First-principles data

Calculations on Li on Al's site in Ni2Al3 (space group P-3m1) (the lowest of the inequivalent sites) with RPBE on r²SCAN geometries (remark: not checked against measurements) yield a defect formation energy of dissolved Li, chemical potentials fixed by bulk Li and bulk Al of 1.26 eV. With PBEsol on r²SCAN geometries, we obtain for sodium on the silicon site (Na_Si) in nickel disilicide (NiSi2) (space group Fm-3m) (rich limits set by the pure elements or spontaneous vacancies, ignoring other compounds) (remark: not checked against measurements) a defect formation energy of dissolved Na, Ni-rich chemical potentials, bulk Na reference of 0.66 eV and a defect formation energy of dissolved Na, Si-rich chemical potentials, bulk Na reference of 1.34 eV. With RPBE on r²SCAN geometries, we obtain for vanadium on the silicon site in titanium monosilicide (TiSi) (space group Pnma) (rich limits set by the pure elements or spontaneous vacancies, ignoring other compounds) (remark: not checked against measurements) a defect formation energy of dissolved V, Ti-rich chemical potentials, bulk V reference of 0.94 eV and a defect formation energy of dissolved V, Si-rich chemical potentials, bulk V reference of 2.41 eV. With DD-PBE0 on r²SCAN geometries, we obtain for an interstitial Ti in organosilicate glass (SiCOH) with CH2 making up a quarter of the inter-silicon bridges (charge +3, Fermi level at mid-gap, mean over cells' lowest sites) (remark: not checked against measurements; the glass is a bond-switching model) a formation energy with μ_Ti set to the energy of an isolated Ti atom of 0.62 eV. Calculations on Hf on Al's site in Ta2AlC (space group P63/mmc) with r2SCAN (remark: not checked against measurements) yield a defect formation energy of dissolved Hf, chemical potentials fixed by bulk Hf and bulk Al of 0.74 eV. With r2SCAN, we obtain for one Y atom dissolved in the fluorosilicate dielectric (SiOF) with 7% F (charge +3, Fermi level at mid-gap, mean over cells' lowest sites) (remark: not checked against measurements; the glass is a bond-switching model) a formation energy in the Y-rich limit (bulk Y reference) of 0.96 eV and a formation energy with μ_Y set to the energy of an isolated Y atom of -3.15 eV. With optB86b-vdW on r²SCAN geometries, we obtain for gold on the iridium site (Au_Ir) in iridium oxide (IrO2) (space group P42/mnm) (rich limits set by the pure elements or spontaneous vacancies, ignoring other compounds) (remark: not checked against measurements) a defect formation energy of dissolved Au, Ir-rich chemical potentials, bulk Au reference of 3.37 eV and a defect formation energy of dissolved Au, O-rich chemical potentials, bulk Au reference of 0.53 eV. With RPBE on r²SCAN geometries, we obtain for lanthanum on the aluminum site (La_Al) in ruthenium aluminide (RuAl) (space group Pm-3m) (rich limits set by the pure elements or spontaneous vacancies, ignoring other compounds) (remark: not checked against measurements) a defect formation energy of dissolved La, Ru-rich chemical potentials, bulk La reference of 1.61 eV and a defect formation energy of dissolved La, Al-rich chemical potentials, bulk La reference of 2.88 eV. With r²SCAN+rVV10 on rescaled r²SCAN geometries, we obtain for an oxygen interstitial defect (O_i) in niobium diboride (NbB2) (space group P6/mmm) (most stable site, O next to 2 B, O taken from O2 gas) (remark: not checked against measurements; the real crystal is probably full of vacancies, unlike this ideal one) a solution energy E_sol excluding zero-point energy of 1.60 eV and a ZPE-corrected solution energy (ZPE from r2SCAN) of 1.67 eV. Calculations on Ag on Mo's site in Mo3Si (space group Pm-3n) (rich limits set by the pure elements or spontaneous vacancies, ignoring other compounds) with optB86b-vdW on r²SCAN geometries (remark: not checked against measurements) yield a defect formation energy of dissolved Ag, Mo-rich chemical potentials, bulk Ag reference of 2.98 eV and a defect formation energy of dissolved Ag, Si-rich chemical potentials, bulk Ag reference of 2.57 eV. With r2SCAN, we obtain for interstitial Ag in amorphous Ta2N (relaxed from the largest voids, mean over sites) (remark: not checked against measurements; a learned potential made the glass; an estimate, as the glass settled further at some sites) a formation energy in the Ag-rich limit (bulk Ag reference) of 1.43 eV. Calculations on P trapped at a vacancy of Ta in tantalum nitride (TaN) (space group P-6m2) (P next to 2 N, including the vacancy's formation, P taken from PH3 with release of H2, removed Ta referred to the pure element) with r²SCAN+rVV10 on rescaled r²SCAN geometries (remark: not checked against measurements) yield a solution energy E_sol excluding zero-point energy of 5.23 eV and a ZPE-corrected solution energy (ZPE from r2SCAN) of 5.03 eV. With PBEsol on r²SCAN geometries, we obtain for tin on the phosphorus site (Sn_P) in molybdenum phosphide (MoP) (space group P-6m2) (rich limits set by the pure elements or spontaneous vacancies, ignoring other compounds) (remark: not checked against measurements) a defect formation energy of dissolved Sn, Mo-rich chemical potentials, bulk Sn reference of 1.67 eV and a defect formation energy of dissolved Sn, P-rich chemical potentials, bulk Sn reference of 3.20 eV. With PBEsol on r²SCAN geometries, we obtain for interstitial Ga in amorphous Zn2SiO4 (charge +1, Fermi level at mid-gap, mean over cells' lowest sites) (remark: not checked against measurements; a learned potential made the glass) a formation energy in the Ga-rich limit (bulk Ga reference) of -0.96 eV and a formation energy with μ_Ga set to the energy of an isolated Ga atom of -4.02 eV. Calculations on bismuth on the zirconium site (Bi_Zr) in zirconium diboride (ZrB2) (space group P6/mmm) (rich limits set by the pure elements or spontaneous vacancies, ignoring other compounds) with r2SCAN (remark: not checked against measurements; may not be converged with the cell's size) yield a defect formation energy of dissolved Bi, Zr-rich chemical potentials, bulk Bi reference of 8.52 eV and a defect formation energy of dissolved Bi, B-rich chemical potentials, bulk Bi reference of 5.32 eV. Calculations on one H2 molecule in Si-rich hydrogenated amorphous silicon nitride (a-SiN:H, 13 at.% H, Si52N56H16 supercell) (at one cell's lowest site, centred 2.48 Å from the nearest atom of the undisturbed glass, closest contact H to H 2.20 Å) with rev-vdW-DF2 on r²SCAN+rVV10 geometries (remark: not checked against measurements; the glass is a bond-switching model) yield an insertion energy (from the gas phase, negative when bound) of -0.15 eV. With optB86b-vdW on r²SCAN geometries, we obtain for iridium on the silicon site (Ir_Si) in pentatitanium trisilicide (Ti5Si3) (space group P63/mcm) (remark: not checked against measurements) a defect formation energy of dissolved Ir, chemical potentials fixed by bulk Ir and bulk Si of 0.79 eV. Calculations on cobalt on the iridium site (Co_Ir) in iridium monosilicide (IrSi) (space group Pnma) (rich limits set by the pure elements or spontaneous vacancies, ignoring other compounds) with RPBE on r²SCAN geometries (remark: not checked against measurements) yield a defect formation energy of dissolved Co, Ir-rich chemical potentials, bulk Co reference of 0.42 eV and a defect formation energy of dissolved Co, Si-rich chemical potentials, bulk Co reference of -0.90 eV. With optB86b-vdW on r²SCAN geometries, we obtain for tantalum on the aluminum site (Ta_Al) in Ti2AlN (space group P63/mmc) (remark: not checked against measurements) a defect formation energy of dissolved Ta, chemical potentials fixed by bulk Ta and bulk Al of 1.34 eV. Calculations on rhodium on the titanium site (Rh_Ti) in titanium diboride (TiB2) (space group P6/mmm) (rich limits set by the pure elements or spontaneous vacancies, ignoring other compounds) with RPBE on r²SCAN geometries (remark: not checked against measurements; may not be converged with the cell's size) yield a defect formation energy of dissolved Rh, Ti-rich chemical potentials, bulk Rh reference of 4.30 eV and a defect formation energy of dissolved Rh, B-rich chemical potentials, bulk Rh reference of 1.20 eV. Calculations on vanadium on the gold site in purple plague (AuAl2) (space group Fm-3m) (rich limits set by the pure elements or spontaneous vacancies, ignoring other compounds) with PBEsol on r²SCAN geometries (remark: not checked against measurements) yield a defect formation energy of dissolved V, Au-rich chemical potentials, bulk V reference of 3.63 eV and a defect formation energy of dissolved V, Al-rich chemical potentials, bulk V reference of 2.27 eV. Calculations on tin on the nitrogen site (Sn_N) in molybdenum mononitride (MoN) (space group Pnma) with RPBE on r²SCAN geometries (remark: not checked against measurements; the perfect host can distort, which makes this less sure) yield a Sn impurity formation energy, referenced to bulk Sn and N2 of 8.34 eV. Calculations on Si on Pt's site in PtAl2 (space group Fm-3m) (rich limits set by the pure elements or spontaneous vacancies, ignoring other compounds) with optB86b-vdW on r²SCAN geometries (remark: not checked against measurements) yield a defect formation energy of dissolved Si, Pt-rich chemical potentials, bulk Si reference of 1.98 eV and a defect formation energy of dissolved Si, Al-rich chemical potentials, bulk Si reference of -0.68 eV. Calculations on interstitial Ni in amorphous AlN (charge +3, Fermi level at mid-gap, mean over cells' lowest sites) with r²SCAN+rVV10 on r²SCAN geometries (remark: not checked against measurements; a learned potential made the glass; charge or spin leaves the guest in some cells) yield a formation energy in the Ni-rich limit (bulk Ni reference) of 4.19 eV and a formation energy with μ_Ni set to the energy of an isolated Ni atom of -0.66 eV. With HSE06 on r²SCAN geometries, we obtain for one W atom dissolved in the fluorosilicate dielectric (SiOF) with 7% F (charge +1, Fermi level at mid-gap, mean over cells' lowest sites) (remark: not checked against measurements; the glass is a bond-switching model) a formation energy with μ_W set to the energy of an isolated W atom of -1.76 eV. Calculations on Mo on Si's site in RhSi (space group Pnma) (rich limits set by the pure elements or spontaneous vacancies, ignoring other compounds) with PBEsol on r²SCAN geometries (remark: not checked against measurements) yield a defect formation energy of dissolved Mo, Rh-rich chemical potentials, bulk Mo reference of 2.06 eV and a defect formation energy of dissolved Mo, Si-rich chemical potentials, bulk Mo reference of 3.83 eV. With r²SCAN+rVV10 on r²SCAN geometries, we obtain for interstitial Ag in a-C:H (36 at.% H) (charge -1, Fermi level at mid-gap, mean over cells' lowest sites) (remark: not checked against measurements; the glass is a bond-switching model; the glass settled further in some cells) a formation energy in the Ag-rich limit (bulk Ag reference) of 2.83 eV and a formation energy with μ_Ag set to the energy of an isolated Ag atom of -0.34 eV. Calculations on gallium on a lattice site (Ga_Os) in osmium (Os) (space group P63/mmc) with PBEsol on r²SCAN geometries (remark: not checked against measurements) yield a Ga defect formation energy (reference: elemental bulk Ga) of 0.85 eV. With r2SCAN, we obtain for P trapped at a vacancy of Si in tantalum disilicide (TaSi2) (space group P6222) (P next to 5 Ta and 7 Si, including the vacancy's formation, P taken from P2 gas, removed Si referred to the pure element) (remark: not checked against measurements) a solution energy E_sol excluding zero-point energy of -0.91 eV and a ZPE-corrected solution energy of -0.88 eV. Calculations on Cl trapped at a vacancy in niobium (Nb) (space group Im-3m) (Cl next to 5 Nb, including the vacancy's formation, Cl taken from HCl with release of H2) with RPBE on rescaled r²SCAN geometries (remark: not checked against measurements) yield a solution energy E_sol excluding zero-point energy of 2.32 eV and a ZPE-corrected solution energy (ZPE from r2SCAN) of 2.31 eV. Calculations on an interstitial Nb atom in amorphous hydrogenated silicon nitride, a-SiN:H, containing 20 at.% H (charge +3, Fermi level at mid-gap, mean over cells' lowest sites) with HSE06 on r²SCAN geometries (remark: not checked against measurements; the glass is a bond-switching model; the guest binds to a flaw of the glass in some cells) yield a formation energy with μ_Nb set to the energy of an isolated Nb atom of -2.66 eV. Calculations on interstitial Ge in amorphous AlN (charge +1, Fermi level at mid-gap, mean over cells' lowest sites) with DD-PBE0 on r²SCAN geometries (remark: not checked against measurements; a learned potential made the glass; charge or spin leaves the guest in some cells) yield a formation energy with μ_Ge set to the energy of an isolated Ge atom of -1.65 eV.